Relaxed structures from a DFT study of Al(CH3CH(CH2)CH3)(acac) adsorbed on Al-terminated Ni2Al3(10-11)

They can include metastable forms and reference structures, such as a clean host or a free molecule. Learned potentials proposed many of the starting structures, and made any amorphous part.

A slab (Al97C9H16Ni48O2), relaxed in rev-vdW-DF2 with the first 80 atoms held:
172
Lattice="14.4624 0 0 -5.5086 13.3723 0 0 0 27.5" pbc="T T F"
Al 3.022 0.398 6
Al 11.372 2.069 6
Al 5.26 3.741 6
Al -0.852 5.412 6
Al 7.498 7.084 6
Al 1.386 8.755 6
Al 9.737 10.427 6
Al 3.625 12.099 6
Al 5.679 1.039 6.107
Al 8.526 1.554 6.054
Al -0.432 2.711 6.107
Al 2.414 3.226 6.054
Al 7.918 4.382 6.107
Al 10.764 4.897 6.054
Al 1.806 6.054 6.107
Al 4.652 6.569 6.054
Al 10.156 7.725 6.107
Al -1.46 8.24 6.054
Al 4.044 9.397 6.107
Al 6.891 9.912 6.054
Al -2.068 11.068 6.107
Al 0.779 11.583 6.054
Al 6.283 12.74 6.107
Al -5.333 13.255 6.054
Ni 1.365 1.507 7.418
Ni 9.716 3.178 7.418
Ni 3.604 4.85 7.418
Ni -2.508 6.521 7.418
Ni 5.842 8.193 7.418
Ni -0.27 9.864 7.418
Ni 8.081 11.536 7.418
Ni 1.969 13.207 7.418
Ni 10.133 0.478 7.528
Ni 4.022 2.149 7.528
Ni 12.372 3.821 7.528
Ni 6.26 5.492 7.528
Ni 0.148 7.164 7.528
Ni 8.498 8.835 7.528
Ni 2.386 10.507 7.528
Ni -3.725 12.178 7.528
Al 5.819 0.945 8.839
Al -0.292 2.617 8.839
Al 8.058 4.288 8.839
Al 1.946 5.96 8.839
Al 10.296 7.631 8.839
Al 4.184 9.303 8.839
Al -1.928 10.974 8.839
Al 6.423 12.646 8.839
Al 2.973 0.43 8.892
Al 8.477 1.587 8.946
Al 11.324 2.102 8.892
Al 2.365 3.258 8.946
Al 5.212 3.773 8.892
Al 10.716 4.929 8.946
Al -0.9 5.445 8.892
Al 4.604 6.601 8.946
Al 7.45 7.116 8.892
Al -1.508 8.273 8.946
Al 1.338 8.788 8.892
Al 6.843 9.944 8.946
Al 9.689 10.459 8.892
Al 0.73 11.616 8.946
Al 3.577 12.131 8.892
Al -5.381 13.287 8.946
Ni 10.275 0.383 10.257
Ni 4.163 2.054 10.257
Ni 12.514 3.726 10.257
Ni 6.402 5.397 10.257
Ni 0.29 7.069 10.257
Ni 8.64 8.74 10.257
Ni 2.529 10.412 10.257
Ni -3.583 12.083 10.257
Ni 12.932 1.025 10.366
Ni 6.82 2.696 10.366
Ni 0.708 4.368 10.366
Ni 9.058 6.04 10.366
Ni 2.946 7.711 10.366
Ni -3.166 9.383 10.366
Ni 5.185 11.054 10.366
Ni -0.927 12.726 10.366
Al 8.612 1.52 11.627
Al 2.494 3.167 11.627
Al 5.795 0.973 11.697
Al -0.33 2.637 11.729
Al 8.025 4.314 11.734
Al 10.851 4.843 11.651
Al 1.926 5.972 11.704
Al 4.748 6.515 11.655
Al 10.284 7.645 11.715
Al -1.379 8.185 11.678
Al 1.273 8.816 11.736
Al 6.959 9.85 11.655
Al -1.967 10.991 11.727
Al 0.862 11.533 11.657
Al 3.537 12.182 11.749
Al 6.393 12.65 11.724
Al -5.257 13.193 11.655
Al 2.93 0.458 11.769
Al 11.293 2.122 11.784
Al 5.18 3.793 11.752
Al -0.945 5.467 11.776
Al 7.425 7.144 11.774
Al 4.13 9.346 11.772
Al 9.644 10.478 11.778
Ni 13.094 0.902 13.208
Ni 7.026 2.573 13.204
Ni 0.904 4.244 13.204
Ni 3.557 4.878 13.23
Ni 9.24 5.921 13.193
Ni 3.095 7.604 13.168
Ni -2.987 9.265 13.238
Ni -0.787 12.641 13.162
Ni 1.867 13.297 13.228
Ni 1.273 1.552 13.268
Ni 9.656 3.228 13.283
Ni -2.568 6.598 13.287
Ni 5.775 8.218 13.277
Ni -0.348 9.936 13.258
Ni 5.359 10.902 13.267
Ni 7.985 11.59 13.291
Al 5.576 1.118 14.447
Al 8.874 1.292 14.382
Al 2.749 3.001 14.371
Al 5.341 3.787 14.444
Al 11.029 4.757 14.446
Al 1.486 8.927 14.422
Al 7.191 9.693 14.432
Al 3.511 11.938 14.413
Al 3 0.344 14.486
Al 11.427 2.1 14.505
Al -0.466 2.755 14.498
Al 7.927 4.382 14.52
Al -0.819 5.412 14.484
Al 1.87 6.005 14.48
Al 4.812 6.435 14.491
Al 7.48 7.001 14.483
Al 10.068 7.77 14.473
Al -1.169 8.098 14.527
Al 9.772 10.449 14.488
Al -2.079 11.09 14.52
Al 0.914 11.533 14.47
Al 6.114 12.811 14.46
Al -5.114 13.099 14.452
Al 4.134 9.29 14.666
O 1.78 8.766 16.281
O 1.937 6.107 16.373
Al 0.571 7.407 16.649
C 3.237 8.842 16.564
H 3.703 4.214 16.988
C 3.199 6.307 16.956
C 3.772 7.543 17.009
H -2.465 7.858 17.183
H 3.058 10.891 17.242
H 4.736 7.595 17.526
H -0.815 9.825 17.522
C 3.442 9.928 17.612
C 3.71 5.094 17.656
H 4.514 10.052 17.836
H 4.733 5.244 18.026
C -2.53 7.777 18.285
H 3.051 4.857 18.508
H 11.688 6.73 18.522
C -0.055 7.287 18.521
H -3.37 8.411 18.611
C -0.907 9.675 18.614
H 2.915 9.683 18.552
H -0.313 6.233 18.732
C -1.214 8.209 18.935
H -1.708 10.342 18.971
H 0.841 7.512 19.133
H 0.04 10 19.071
H -1.349 8.131 20.032

A slab (Al97C9H16Ni48O2), relaxed in rev-vdW-DF2 with the first 80 atoms held:
172
Lattice="14.4624 0 0 -5.5086 13.3723 0 0 0 27.5" pbc="T T F"
Al 3.022 0.398 6
Al 11.372 2.069 6
Al 5.26 3.741 6
Al -0.852 5.412 6
Al 7.498 7.084 6
Al 1.386 8.755 6
Al 9.737 10.427 6
Al 3.625 12.099 6
Al 5.679 1.039 6.108
Al 8.526 1.554 6.054
Al -0.432 2.711 6.108
Al 2.414 3.226 6.054
Al 7.918 4.382 6.108
Al 10.764 4.897 6.054
Al 1.806 6.054 6.108
Al 4.652 6.569 6.054
Al 10.156 7.725 6.108
Al -1.46 8.24 6.054
Al 4.044 9.397 6.108
Al 6.891 9.912 6.054
Al -2.068 11.068 6.108
Al 0.779 11.583 6.054
Al 6.283 12.74 6.108
Al -5.333 13.255 6.054
Ni 1.365 1.507 7.418
Ni 9.716 3.178 7.418
Ni 3.604 4.85 7.418
Ni -2.508 6.521 7.418
Ni 5.842 8.193 7.418
Ni -0.27 9.864 7.418
Ni 8.081 11.536 7.418
Ni 1.969 13.207 7.418
Ni 10.133 0.478 7.528
Ni 4.022 2.149 7.528
Ni 12.372 3.821 7.528
Ni 6.26 5.492 7.528
Ni 0.148 7.164 7.528
Ni 8.498 8.835 7.528
Ni 2.386 10.507 7.528
Ni -3.725 12.178 7.528
Al 5.819 0.945 8.839
Al -0.292 2.617 8.839
Al 8.058 4.288 8.839
Al 1.946 5.96 8.839
Al 10.296 7.631 8.839
Al 4.184 9.303 8.839
Al -1.928 10.974 8.839
Al 6.423 12.646 8.839
Al 2.973 0.43 8.892
Al 8.477 1.587 8.946
Al 11.324 2.102 8.892
Al 2.365 3.258 8.946
Al 5.212 3.773 8.892
Al 10.716 4.929 8.946
Al -0.9 5.445 8.892
Al 4.604 6.601 8.946
Al 7.45 7.116 8.892
Al -1.508 8.273 8.946
Al 1.338 8.788 8.892
Al 6.843 9.944 8.946
Al 9.689 10.459 8.892
Al 0.73 11.616 8.946
Al 3.577 12.131 8.892
Al -5.381 13.287 8.946
Ni 10.275 0.383 10.257
Ni 4.163 2.054 10.257
Ni 12.514 3.726 10.257
Ni 6.402 5.397 10.257
Ni 0.29 7.069 10.257
Ni 8.64 8.74 10.257
Ni 2.529 10.412 10.257
Ni -3.583 12.083 10.257
Ni 12.932 1.025 10.366
Ni 6.82 2.696 10.366
Ni 0.708 4.368 10.366
Ni 9.058 6.04 10.366
Ni 2.946 7.711 10.366
Ni -3.166 9.383 10.366
Ni 5.185 11.054 10.366
Ni -0.927 12.726 10.366
Al 8.597 1.496 11.636
Al 4.736 6.52 11.64
Al 6.955 9.838 11.63
Al -5.253 13.211 11.646
Al 5.783 0.97 11.74
Al -0.326 2.644 11.729
Al 2.489 3.168 11.655
Al 8.031 4.3 11.724
Al 10.85 4.846 11.655
Al 1.929 5.973 11.703
Al 10.277 7.659 11.731
Al -1.375 8.205 11.653
Al 4.134 9.331 11.745
Al 9.622 10.483 11.734
Al 0.871 11.516 11.706
Al 3.537 12.167 11.73
Al 6.393 12.66 11.689
Al 2.928 0.459 11.777
Al 11.277 2.127 11.775
Al 5.176 3.813 11.771
Al -0.934 5.48 11.778
Al 7.423 7.13 11.786
Al 1.296 8.801 11.769
Al -1.981 11.009 11.777
Ni 13.076 0.915 13.181
Ni 7.007 2.556 13.234
Ni 0.881 4.262 13.215
Ni 9.233 5.927 13.209
Ni 3.14 7.591 13.2
Ni 5.365 10.915 13.185
Ni 7.951 11.598 13.22
Ni -0.782 12.636 13.172
Ni 1.893 13.231 13.219
Ni 1.277 1.557 13.284
Ni 9.629 3.232 13.286
Ni 3.502 4.909 13.269
Ni -2.585 6.586 13.29
Ni 5.782 8.225 13.279
Ni -2.961 9.274 13.257
Ni -0.308 9.944 13.292
Al 8.849 1.288 14.375
Al 2.662 3.043 14.443
Al 11 4.743 14.446
Al 1.697 6.165 14.444
Al 4.94 6.343 14.417
Al -1.104 8.051 14.411
Al 7.211 9.724 14.4
Al 9.796 10.523 14.393
Al 3.547 11.957 14.388
Al 6.13 12.805 14.424
Al -5.153 13.102 14.416
Al 3.001 0.359 14.531
Al 11.406 2.093 14.491
Al -0.462 2.723 14.502
Al 5.231 3.65 14.46
Al 7.821 4.418 14.479
Al -0.856 5.373 14.491
Al 7.529 7.064 14.509
Al 10.08 7.814 14.484
Al 1.497 8.891 14.456
Al 4.085 9.374 14.54
Al 5.75 0.988 14.597
Al -1.967 11.025 14.662
Al 0.85 11.571 14.711
O -2.444 13.284 16.337
O 5.864 0.512 16.37
C -2.022 11.794 16.593
C 0.553 12.328 16.618
H 2.611 2.918 16.799
H -4.101 11.332 17.058
H 2.643 12.724 17.083
C -0.719 11.964 17.367
Al 4.373 0.56 17.467
C -3.096 11.216 17.496
C 1.759 12.24 17.53
H -2.915 10.14 17.654
H 2.01 11.184 17.717
C 2.636 2.938 17.923
H 3.43 4.972 17.924
H 1.403 1.135 18.043
H 0.474 2.655 18.041
H 1.647 4.89 17.965
H -0.565 11.194 18.133
H 4.799 2.942 18.179
C 2.572 4.412 18.328
C 1.4 2.176 18.4
C 3.946 2.264 18.375
H -3.098 11.712 18.485
H 1.562 12.728 18.504
H 2.596 4.507 19.426
H 3.918 2.137 19.473
H 1.363 2.161 19.502

A slab (Al97C9H16Ni48O2), relaxed in rev-vdW-DF2 with the first 80 atoms held:
172
Lattice="14.4624 0 0 -5.5086 13.3723 0 0 0 27.5" pbc="T T F"
Al 3.022 0.398 6
Al 11.372 2.069 6
Al 5.26 3.741 6
Al -0.852 5.412 6
Al 7.498 7.084 6
Al 1.386 8.755 6
Al 9.737 10.427 6
Al 3.625 12.099 6
Al 5.679 1.039 6.107
Al 8.526 1.554 6.054
Al -0.432 2.711 6.107
Al 2.414 3.226 6.054
Al 7.918 4.382 6.107
Al 10.764 4.897 6.054
Al 1.806 6.054 6.107
Al 4.652 6.569 6.054
Al 10.156 7.725 6.107
Al -1.46 8.24 6.054
Al 4.044 9.397 6.107
Al 6.891 9.912 6.054
Al -2.068 11.068 6.107
Al 0.779 11.583 6.054
Al 6.283 12.74 6.107
Al -5.333 13.255 6.054
Ni 1.365 1.507 7.418
Ni 9.716 3.178 7.418
Ni 3.604 4.85 7.418
Ni -2.508 6.521 7.418
Ni 5.842 8.193 7.418
Ni -0.27 9.864 7.418
Ni 8.081 11.536 7.418
Ni 1.969 13.207 7.418
Ni 10.133 0.478 7.528
Ni 4.022 2.149 7.528
Ni 12.372 3.821 7.528
Ni 6.26 5.492 7.528
Ni 0.148 7.164 7.528
Ni 8.498 8.835 7.528
Ni 2.386 10.507 7.528
Ni -3.725 12.178 7.528
Al 5.819 0.945 8.839
Al -0.292 2.617 8.839
Al 8.058 4.288 8.839
Al 1.946 5.96 8.839
Al 10.296 7.631 8.839
Al 4.184 9.303 8.839
Al -1.928 10.974 8.839
Al 6.423 12.646 8.839
Al 2.973 0.43 8.892
Al 8.477 1.587 8.946
Al 11.324 2.102 8.892
Al 2.365 3.258 8.946
Al 5.212 3.773 8.892
Al 10.716 4.929 8.946
Al -0.9 5.445 8.892
Al 4.604 6.601 8.946
Al 7.45 7.116 8.892
Al -1.508 8.273 8.946
Al 1.338 8.788 8.892
Al 6.843 9.944 8.946
Al 9.689 10.459 8.892
Al 0.73 11.616 8.946
Al 3.577 12.131 8.892
Al -5.381 13.287 8.946
Ni 10.275 0.383 10.257
Ni 4.163 2.054 10.257
Ni 12.514 3.726 10.257
Ni 6.402 5.397 10.257
Ni 0.29 7.069 10.257
Ni 8.64 8.74 10.257
Ni 2.529 10.412 10.257
Ni -3.583 12.083 10.257
Ni 12.932 1.025 10.366
Ni 6.82 2.696 10.366
Ni 0.708 4.368 10.366
Ni 9.058 6.04 10.366
Ni 2.946 7.711 10.366
Ni -3.166 9.383 10.366
Ni 5.185 11.054 10.366
Ni -0.927 12.726 10.366
Al 10.851 4.863 11.627
Al 4.733 6.511 11.628
Al -1.374 8.187 11.649
Al 5.783 0.962 11.723
Al 8.608 1.504 11.655
Al -0.324 2.622 11.725
Al 2.49 3.165 11.655
Al 8.033 4.316 11.697
Al 1.911 5.979 11.727
Al 10.266 7.657 11.733
Al 4.163 9.316 11.707
Al 6.986 9.858 11.654
Al -1.944 10.99 11.719
Al 0.861 11.526 11.682
Al 3.512 12.161 11.735
Al -5.265 13.193 11.655
Al 2.928 0.45 11.777
Al 11.284 2.152 11.75
Al 5.169 3.801 11.77
Al -0.931 5.466 11.784
Al 7.419 7.137 11.752
Al 1.293 8.808 11.775
Al 9.663 10.486 11.774
Al 6.368 12.688 11.772
Ni 6.962 2.61 13.166
Ni 9.614 3.268 13.227
Ni 0.871 4.245 13.209
Ni 9.264 5.918 13.203
Ni 3.143 7.587 13.204
Ni 5.797 8.222 13.231
Ni -2.979 9.264 13.198
Ni 5.334 10.945 13.169
Ni -0.755 12.612 13.226
Ni 13.103 0.875 13.265
Ni 1.269 1.561 13.291
Ni 3.511 4.896 13.27
Ni -2.567 6.572 13.283
Ni -0.327 9.941 13.283
Ni 8.013 11.562 13.279
Ni 1.887 13.277 13.259
Al 11.264 1.917 14.416
Al 7.817 4.46 14.448
Al 11.105 4.641 14.384
Al 4.986 6.346 14.372
Al 7.578 7.128 14.445
Al -1.18 8.091 14.438
Al 3.712 12.253 14.421
Al -5.042 13.043 14.435
Al 3.05 0.411 14.487
Al 5.66 1.062 14.513
Al 8.67 1.495 14.462
Al -0.594 2.778 14.464
Al 2.637 3.066 14.451
Al 5.24 3.69 14.488
Al -0.802 5.435 14.506
Al 1.763 6.106 14.492
Al 10.163 7.729 14.517
Al 1.431 8.773 14.482
Al 4.117 9.343 14.488
Al 7.057 9.777 14.491
Al 9.727 10.354 14.482
Al -2.139 11.109 14.487
Al 1.042 11.456 14.547
Al 6.364 12.636 14.664
O 4.016 12.102 16.281
O 4.185 9.444 16.385
Al 2.815 10.738 16.645
C 5.472 12.188 16.564
H 5.964 7.564 16.997
C 5.448 9.654 16.964
C 6.015 10.893 17.012
H 10.789 0.864 17.242
H 6.98 10.951 17.525
H 1.708 13.284 17.522
C 5.666 13.275 17.614
C 5.969 8.444 17.664
H 12.244 0.031 17.845
H 0.08 11.413 17.837
H 6.992 8.601 18.03
C 2.012 10.657 18.44
H 5.315 8.204 18.519
H 5.133 13.027 18.549
C 1.258 13.076 18.508
H 5.915 0.391 18.636
H 1.691 9.614 18.622
C 0.821 11.614 18.638
H 2.792 10.876 19.197
H 2.013 13.324 19.273
C 0.123 11.379 19.981
H -0.225 10.338 20.07
H -0.748 12.042 20.104
H 0.817 11.574 20.815

A slab (Al97C9H16Ni48O2), relaxed in rev-vdW-DF2 with the first 80 atoms held:
172
Lattice="14.4624 0 0 -5.5086 13.3723 0 0 0 27.5" pbc="T T F"
Al 3.022 0.398 6
Al 11.372 2.069 6
Al 5.26 3.741 6
Al -0.852 5.412 6
Al 7.498 7.084 6
Al 1.386 8.755 6
Al 9.737 10.427 6
Al 3.625 12.099 6
Al 5.679 1.039 6.107
Al 8.526 1.554 6.054
Al -0.432 2.711 6.107
Al 2.414 3.226 6.054
Al 7.918 4.382 6.107
Al 10.764 4.897 6.054
Al 1.806 6.054 6.107
Al 4.652 6.569 6.054
Al 10.156 7.725 6.107
Al -1.46 8.24 6.054
Al 4.044 9.397 6.107
Al 6.891 9.912 6.054
Al -2.068 11.068 6.107
Al 0.779 11.583 6.054
Al 6.283 12.74 6.107
Al -5.333 13.255 6.054
Ni 1.365 1.507 7.418
Ni 9.716 3.178 7.418
Ni 3.604 4.85 7.418
Ni -2.508 6.521 7.418
Ni 5.842 8.193 7.418
Ni -0.27 9.864 7.418
Ni 8.081 11.536 7.418
Ni 1.969 13.207 7.418
Ni 10.133 0.478 7.528
Ni 4.022 2.149 7.528
Ni 12.372 3.821 7.528
Ni 6.26 5.492 7.528
Ni 0.148 7.164 7.528
Ni 8.498 8.835 7.528
Ni 2.386 10.507 7.528
Ni -3.725 12.178 7.528
Al 5.819 0.945 8.839
Al -0.292 2.617 8.839
Al 8.058 4.288 8.839
Al 1.946 5.96 8.839
Al 10.296 7.631 8.839
Al 4.184 9.303 8.839
Al -1.928 10.974 8.839
Al 6.423 12.646 8.839
Al 2.973 0.43 8.892
Al 8.477 1.587 8.946
Al 11.324 2.102 8.892
Al 2.365 3.258 8.946
Al 5.212 3.773 8.892
Al 10.716 4.929 8.946
Al -0.9 5.445 8.892
Al 4.604 6.601 8.946
Al 7.45 7.116 8.892
Al -1.508 8.273 8.946
Al 1.338 8.788 8.892
Al 6.843 9.944 8.946
Al 9.689 10.459 8.892
Al 0.73 11.616 8.946
Al 3.577 12.131 8.892
Al -5.381 13.287 8.946
Ni 10.275 0.383 10.257
Ni 4.163 2.054 10.257
Ni 12.514 3.726 10.257
Ni 6.402 5.397 10.257
Ni 0.29 7.069 10.257
Ni 8.64 8.74 10.257
Ni 2.529 10.412 10.257
Ni -3.583 12.083 10.257
Ni 12.932 1.025 10.366
Ni 6.82 2.696 10.366
Ni 0.708 4.368 10.366
Ni 9.058 6.04 10.366
Ni 2.946 7.711 10.366
Ni -3.166 9.383 10.366
Ni 5.185 11.054 10.366
Ni -0.927 12.726 10.366
Al 8.61 1.511 11.646
Al 10.849 4.845 11.642
Al 5.783 0.961 11.707
Al -0.317 2.631 11.723
Al 2.494 3.166 11.651
Al 8.025 4.315 11.715
Al 1.934 5.97 11.707
Al 4.752 6.508 11.681
Al 7.402 7.144 11.737
Al 10.26 7.656 11.731
Al -1.372 8.196 11.653
Al 4.185 9.307 11.681
Al 6.994 9.836 11.717
Al -1.949 10.985 11.729
Al 0.843 11.514 11.652
Al 3.518 12.176 11.729
Al 6.403 12.667 11.719
Al -5.257 13.193 11.651
Al 2.939 0.446 11.792
Al 11.288 2.126 11.775
Al 5.164 3.8 11.765
Al -0.933 5.469 11.777
Al 9.656 10.489 11.789
Al 1.312 8.799 11.851
Ni 3.122 7.617 13.142
Ni 5.336 10.976 13.14
Ni 13.119 0.903 13.212
Ni 6.978 2.607 13.172
Ni 0.886 4.239 13.194
Ni 9.233 5.917 13.181
Ni 5.747 8.25 13.236
Ni -3.011 9.248 13.215
Ni -0.748 12.599 13.242
Ni 1.855 13.305 13.241
Ni 1.283 1.549 13.3
Ni 9.632 3.239 13.274
Ni 3.536 4.941 13.299
Ni -2.584 6.568 13.272
Ni -0.355 9.922 13.321
Ni 7.958 11.534 13.337
Al 8.722 1.435 14.447
Al 2.711 3.058 14.422
Al 11.027 4.718 14.433
Al 1.74 6.104 14.449
Al 7.493 7.125 14.404
Al -1.19 8.056 14.435
Al 3.977 9.526 14.425
Al 1.124 11.382 14.411
Al 3.649 12.198 14.39
Al -5.037 12.997 14.41
Al 3.04 0.386 14.513
Al 5.586 1.138 14.458
Al 11.369 2.037 14.48
Al -0.502 2.755 14.482
Al 5.31 3.824 14.458
Al 7.861 4.454 14.479
Al -0.828 5.395 14.487
Al 10.122 7.691 14.527
Al 9.612 10.264 14.49
Al -2.212 11.105 14.473
Al 6.231 12.778 14.475
Al 4.785 6.526 14.613
Al 1.43 8.712 14.673
Al 6.843 9.809 14.756
O 4.36 9.522 16.249
O 4.418 6.895 16.442
C 5.807 9.572 16.619
Al 3.11 8.248 16.789
H 5.678 11.693 17.088
C 5.585 7.096 17.222
C 6.2 8.299 17.265
H 6.106 5.019 17.353
H 0.124 8.628 17.543
C 5.982 10.75 17.571
H 1.741 10.651 17.719
H 7.096 8.354 17.892
H 7.038 10.846 17.87
C 5.965 5.892 18.013
H 5.37 10.627 18.483
H 6.894 6.064 18.573
C 0.143 8.569 18.646
H 5.162 5.637 18.725
C 2.651 8.167 18.714
C 1.723 10.525 18.818
H -0.046 7.521 18.924
H 2.443 7.111 18.969
H -0.689 9.181 19.029
C 1.488 9.058 19.191
H 2.686 10.891 19.207
H 0.926 11.175 19.212
H 3.576 8.436 19.26
H 1.435 9.002 20.296
